c-Si, substitutional carbon adjacent to substitutional bismuth, charge +1, atom: C with 3 Si at 1.99 Å and 1 Bi at 2.40 Å, part of the defect by r2SCAN ΔSCF (remark: such values missed their lab check; one k-point can split like atoms by about 0.3 eV) → initial-state contribution to the C 1s core-level shift relative to substitutional C on the Si site in charge state 0 0.48 eV
SiO on the (110) surface of molybdenum by detailed balance with unit sticking on RPBE//rev-vdW-DF2 (remark: the same calculation in rev-vdW-DF2 missed its lab check on binding energies) → log10 k_des (s⁻¹) at 200 °C -11.7, log10 k_des (s⁻¹) at 300 °C -6.8, log10 k_des (s⁻¹) at 400 °C -3.4